Calculated properties

We ran HSE06 on InGaAl3Sb5 (space group R3m) and found that its theoretical VBM–CBM gap is 0.80 eV.